Relaxed structures from a DFT study of these cases:
- solid Ba(C11H14F6NO3)2 (C11H14F6NO3 has SMILES CCOCCOCCN=C(C=C([O-])C(F)(F)F)C(F)(F)F); molecular crystal
- gaseous Ba(C11H14F6NO3)2 (C11H14F6NO3 has SMILES CCOCCOCCN=C(C=C([O-])C(F)(F)F)C(F)(F)F)

They can include metastable forms, forms that only their symmetry keeps from distorting, and reference structures, such as a clean host or a free molecule. Many lattices were held, and may come from another functional.

The crystal (Ba(C11H14F6NO3)2), relaxed in rev-vdW-DF2 with the lattice free:
{"group": "P2_1", "cell": {"a": 11.753, "b": 14.542, "c": 16.719, "beta": 90.56}, "sites": [["Ba", "2a", 0.0963, 0.0598, 0.4189], ["Ba", "2a", 0.4016, 0.5284, 0.9318], ["C", "2a", 0.0004, 0.8052, 0.5172], ["C", "2a", 0.0065, 0.986, 0.214], ["C", "2a", 0.0491, 0.5314, 0.3771], ["C", "2a", 0.0502, 0.7646, 0.9066], ["C", "2a", 0.0583, 0.2706, 0.5578], ["C", "2a", 0.0583, 0.5439, 0.2856], ["C", "2a", 0.0924, 0.5365, 0.7483], ["C", "2a", 0.0973, 0.755, 0.6356], ["C", "2a", 0.1038, 0.8118, 0.1771], ["C", "2a", 0.1072, 0.5966, 0.983], ["C", "2a", 0.1265, 0.8605, 0.2581], ["C", "2a", 0.144, 0.6698, 0.6749], ["C", "2a", 0.1552, 0.0328, 0.6383], ["C", "2a", 0.1557, 0.5387, 0.0503], ["C", "2a", 0.1575, 0.5204, 0.4153], ["C", "2a", 0.1712, 0.7229, 0.9022], ["C", "2a", 0.1782, 0.5013, 0.4955], ["C", "2a", 0.1891, 0.0624, 0.9361], ["C", "2a", 0.2024, 0.8106, 0.3096], ["C", "2a", 0.2032, 0.2685, 0.2783], ["C", "2a", 0.2434, 0.2853, 0.7384], ["C", "2a", 0.2471, 0.7764, 0.8545], ["C", "2a", 0.2504, 0.8432, 0.3802], ["C", "2a", 0.2523, 0.3991, 0.0802], ["C", "2a", 0.2609, 0.0158, 0.5894], ["C", "2a", 0.2737, 0.2739, 0.3543], ["C", "2a", 0.286, 0.059, 0.0922], ["C", "2a", 0.3025, 0.4789, 0.5191], ["C", "2a", 0.3036, 0.3251, 0.8113], ["C", "2a", 0.3162, 0.32, 0.0439], ["C", "2a", 0.3191, 0.0633, 0.9502], ["C", "2a", 0.3345, 0.7798, 0.4252], ["C", "2a", 0.3491, 0.0716, 0.171], ["C", "2a", 0.35, 0.7464, 0.8241], ["C", "2a", 0.378, 0.0945, 0.4931], ["C", "2a", 0.3793, 0.0718, 0.8769], ["C", "2a", 0.3805, 0.1831, 0.4466], ["C", "2a", 0.3961, 0.8164, 0.0457], ["C", "2a", 0.4121, 0.8116, 0.7665], ["C", "2a", 0.4531, 0.4017, 0.7392], ["C", "2a", 0.4626, 0.5985, 0.219], ["C", "2a", 0.4765, 0.9884, 0.2591], ["C", "2a", 0.4952, 0.2789, 0.9891], ["C", "2a", 0.4959, 0.081, 0.867], ["F", "2a", 0.0003, 0.6197, 0.2593], ["F", "2a", 0.0088, 0.2887, 0.8328], ["F", "2a", 0.0143, 0.469, 0.2458], ["F", "2a", 0.021, 0.7912, 0.9821], ["F", "2a", 0.0307, 0.2023, 0.1187], ["F", "2a", 0.0353, 0.84, 0.8594], ["F", "2a", 0.1316, 0.8678, 0.1143], ["F", "2a", 0.134, 0.9969, 0.9798], ["F", "2a", 0.1438, 0.1464, 0.9569], ["F", "2a", 0.1567, 0.0474, 0.8588], ["F", "2a", 0.1638, 0.7329, 0.1666], ["F", "2a", 0.1666, 0.5537, 0.2587], ["F", "2a", 0.3005, 0.7658, 0.5026], ["F", "2a", 0.3081, 0.3934, 0.5539], ["F", "2a", 0.3445, 0.5396, 0.575], ["F", "2a", 0.3495, 0.6949, 0.3924], ["F", "2a", 0.3621, 0.8955, 0.7559], ["F", "2a", 0.3777, 0.4785, 0.4575], ["F", "2a", 0.3932, 0.6739, 0.2202], ["F", "2a", 0.4007, 0.526, 0.2471], ["F", "2a", 0.4194, 0.7726, 0.6918], ["F", "2a", 0.4403, 0.8199, 0.4301], ["F", "2a", 0.4526, 0.1144, 0.7258], ["F", "2a", 0.4785, 0.3274, 0.2081], ["H", "2a", 0.0031, 0.2223, 0.59], ["H", "2a", 0.0307, 0.4398, 0.8316], ["H", "2a", 0.0455, 0.6433, 0.0106], ["H", "2a", 0.0466, 0.7965, 0.678], ["H", "2a", 0.0537, 0.3539, 0.4495], ["H", "2a", 0.0584, 0.0372, 0.1815], ["H", "2a", 0.0586, 0.5508, 0.9423], ["H", "2a", 0.077, 0.3296, 0.597], ["H", "2a", 0.0804, 0.8412, 0.5025], ["H", "2a", 0.0847, 0.5124, 0.0866], ["H", "2a", 0.123, 0.2306, 0.2869], ["H", "2a", 0.1396, 0.4915, 0.7067], ["H", "2a", 0.1398, 0.2363, 0.5448], ["H", "2a", 0.1517, 0.5597, 0.7961], ["H", "2a", 0.1547, 0.9817, 0.6873], ["H", "2a", 0.164, 0.1012, 0.6663], ["H", "2a", 0.1695, 0.7973, 0.6149], ["H", "2a", 0.1763, 0.3726, 0.1112], ["H", "2a", 0.181, 0.3385, 0.2583], ["H", "2a", 0.1849, 0.3359, 0.7114], ["H", "2a", 0.1924, 0.6285, 0.6316], ["H", "2a", 0.1927, 0.2255, 0.757], ["H", "2a", 0.2008, 0.6896, 0.7249], ["H", "2a", 0.2137, 0.579, 0.0891], ["H", "2a", 0.2182, 0.8442, 0.836], ["H", "2a", 0.2189, 0.1124, 0.0889], ["H", "2a", 0.2284, 0.7426, 0.2901], ["H", "2a", 0.2307, 0.3159, 0.4003], ["H", "2a", 0.2316, 0.5239, 0.377], ["H", "2a", 0.2417, 0.3415, 0.8584], ["H", "2a", 0.2428, 0.9919, 0.0948], ["H", "2a", 0.2509, 0.2347, 0.2302], ["H", "2a", 0.2577, 0.9494, 0.5571], ["H", "2a", 0.2631, 0.2837, 0.9988], ["H", "2a", 0.2869, 0.07, 0.2204], ["H", "2a", 0.3035, 0.2622, 0.6925], ["H", "2a", 0.3067, 0.4361, 0.1239], ["H", "2a", 0.3282, 0.0734, 0.8225], ["H", "2a", 0.3363, 0.0161, 0.6293], ["H", "2a", 0.3375, 0.759, 0.0572], ["H", "2a", 0.3386, 0.2707, 0.0919], ["H", "2a", 0.3545, 0.8642, 0.0035], ["H", "2a", 0.3571, 0.306, 0.3425], ["H", "2a", 0.3656, 0.275, 0.836], ["H", "2a", 0.3667, 0.2417, 0.4876], ["H", "2a", 0.3888, 0.0336, 0.4542], ["H", "2a", 0.3967, 0.1372, 0.1743], ["H", "2a", 0.4083, 0.9832, 0.3041], ["H", "2a", 0.4112, 0.8524, 0.1028], ["H", "2a", 0.4186, 0.3911, 0.6784], ["H", "2a", 0.4477, 0.0951, 0.5381], ["H", "2a", 0.452, 0.2313, 0.9472], ["H", "2a", 0.4643, 0.1918, 0.418], ["H", "2a", 0.4708, 0.5498, 0.7275], ["H", "2a", 0.4876, 0.7408, 0.9549], ["H", "2a", 0.4934, 0.8417, 0.2444], ["N", "2a", 0.0508, 0.0283, 0.5892], ["N", "2a", 0.079, 0.9399, 0.2734], ["N", "2a", 0.195, 0.6451, 0.9376], ["N", "2a", 0.3617, 0.0624, 0.0228], ["O", "2a", 0.028, 0.7281, 0.5684], ["O", "2a", 0.051, 0.6158, 0.7055], ["O", "2a", 0.1096, 0.4965, 0.5537], ["O", "2a", 0.2169, 0.4612, 0.0177], ["O", "2a", 0.2373, 0.9208, 0.4144], ["O", "2a", 0.2699, 0.09, 0.5325], ["O", "2a", 0.2918, 0.1824, 0.3861], ["O", "2a", 0.3621, 0.4109, 0.796], ["O", "2a", 0.4004, 0.6695, 0.8331], ["O", "2a", 0.4184, 0.3535, 0.0076], ["O", "2a", 0.4242, 0.5787, 0.0814], ["O", "2a", 0.427, 0.9961, 0.1803]]}

A free molecule (1 Ba, 22 C, 12 F, 28 H, 2 N and 6 O atoms), relaxed in rev-vdW-DF2:
71
pbc="F F F"
H -4.984 -1.68 -0.391
H 3.881 -2.499 -2.637
H 3.223 3.712 -0.074
H 1.677 2.855 -0.276
H 3.209 2.036 -0.685
H -1.819 1.921 4.131
H -0.704 1.022 3.076
H -2.464 0.915 2.806
H -1.832 -1.575 3.383
H -1.973 -3.239 2.783
H 1.415 1.022 -4.383
H 1.975 2.034 -3.038
H 3.926 2.135 1.728
H 2.373 2.91 2.162
H -2.542 3.365 2.229
H -0.77 3.478 2.446
H 0.26 -2.917 3.477
H 0.311 -2.977 1.679
H -0.358 2.457 -3.804
H -0.847 0.825 -3.225
H 1.961 0.875 3.595
H 3.56 0.291 3.02
H -0.678 4.108 0.002
H -2.467 3.948 0.028
H 2.462 -1.685 1.938
H 2.19 -1.612 3.715
H -2.338 2.091 -1.648
H -1.652 3.638 -2.255
F -5.498 -0.908 -2.477
F -3.687 -1.106 -3.701
F -4.218 0.841 -2.836
F 2.149 -4.83 -0.448
F 4.11 -4.36 -1.314
F 3.616 -3.685 0.718
F -5.587 -2.554 1.502
F -4.246 -2.082 3.154
F -3.968 -3.937 1.991
F 4.562 -1.231 -4.27
F 2.716 -0.603 -5.253
F 3.918 0.844 -4.1
O -2.122 -0.415 -1.487
O 1.529 -2.128 -0.33
C -3.93 -1.449 -0.277
C 3.048 -1.966 -2.191
C -3.323 -0.812 -1.351
C 2.489 -2.538 -1.056
C -3.309 -1.867 0.937
C 2.627 -0.77 -2.846
N -2.056 -1.703 1.28
N 1.64 0.016 -2.493
O 2.248 0.927 1.527
O -1.411 2.334 0.824
O 0.552 -1.084 2.534
O -0.254 2.175 -1.744
C -4.198 -0.512 -2.584
C 3.102 -3.857 -0.547
C -4.283 -2.605 1.887
C 3.461 -0.449 -4.111
C 2.73 2.733 0.019
C -1.645 1.59 3.096
C -1.556 -2.245 2.547
C 1.304 1.194 -3.3
C 2.861 2.226 1.439
C -1.597 2.791 2.177
C -0.048 -2.397 2.55
C -0.124 1.65 -3.084
C 2.476 0.302 2.797
C -1.519 3.398 -0.13
C 1.971 -1.117 2.749
C -1.517 2.819 -1.522
Ba -0.005 -0.084 -0.059

A free molecule (1 Ba, 22 C, 12 F, 28 H, 2 N and 6 O atoms), relaxed in rev-vdW-DF2:
71
pbc="F F F"
H -2.424 2.666 3.882
H 0.386 1.807 -5.001
H 3.885 -2.506 -1.554
H 2.9 -1.462 -0.502
H 2.793 -1.292 -2.275
H -1.088 -3.578 3.138
H -0.991 -2.711 1.587
H -1.372 -1.817 3.085
H -3.549 -1.518 1.603
H -4.606 -0.239 0.975
H 3.445 2.79 -1.638
H 3.746 1.048 -1.501
H 1.844 -3.619 -2.456
H 1.891 -3.781 -0.675
H 0.907 -2.357 4.008
H 1.323 -3.217 2.495
H -4.123 -1.724 -0.803
H -3.218 -0.213 -1.162
H 3.851 2.315 0.636
H 2.093 2.675 0.519
H -0.624 -4.008 -0.797
H -0.415 -3.844 -2.573
H 3.146 -1.482 2.213
H 2.553 -0.818 3.774
H -1.776 -1.744 -2.553
H -2.683 -3.176 -1.95
H 1.953 1.334 2.647
H 3.702 0.938 2.522
F 1.057 3.387 3.783
F -0.879 4.291 4.292
F 0.107 4.805 2.401
F -3.155 1.434 -4.023
F -1.765 1.428 -5.721
F -2.265 -0.454 -4.704
F -4.255 1.629 4.406
F -4.383 -0.387 3.591
F -5.261 1.314 2.494
F 2.987 3.643 -3.658
F 3.85 1.628 -3.913
F 2.441 2.413 -5.379
O -0.136 2.179 1.533
O -1.167 0.647 -2.311
C -2.039 2.149 3.01
C 0.354 1.541 -3.95
C -0.821 2.599 2.519
C -0.852 1.04 -3.479
C -2.855 1.112 2.469
C 1.546 1.762 -3.196
N -2.595 0.368 1.423
N 1.726 1.528 -1.92
O 0.533 -2.386 -1.422
O 1.087 -1.151 2.327
O -2.066 -1.822 -0.486
O 2.593 0.661 0.776
C -0.155 3.777 3.259
C -2.001 0.883 -4.495
C -4.181 0.925 3.245
C 2.696 2.358 -4.044
C 2.906 -2.015 -1.453
C -0.772 -2.638 2.663
C -3.572 -0.622 0.956
C 3.008 1.842 -1.282
C 1.806 -3.052 -1.507
C 0.7 -2.404 2.922
C -3.298 -1.068 -0.465
C 2.886 1.964 0.223
C -0.566 -3.282 -1.632
C 2.426 -0.776 2.675
C -1.842 -2.486 -1.738
C 2.685 0.634 2.208
Ba -0.063 0.135 -0.042
